First-principles data

fluorinated monoclinic HfO2(-111) with a surface F density of 18.3 × 10¹⁴ cm⁻², surface Hf atom (bonded to 3 O and 4 F, and to O of the adsorbate; 2.1 Å below the adsorbate-free surface's top heavy atom) beside intact adsorbed EtCOOH, adsorbate coverage of 0.76 per nm²
functional: r2SCAN ΔSCF on r2SCAN+rVV10 geometries
remark: its lab check passed, but had no case like this; the surface is metastable, as it has a lower form; its calibration, in a metal, may not carry over; a bond of the surface opens; less sure for a transition metal in a compound
Hf 4f7/2 core ionization energy (relative to the vacuum level of the surface with no adsorbate, calibrated using one experimental peak): 24.87 eV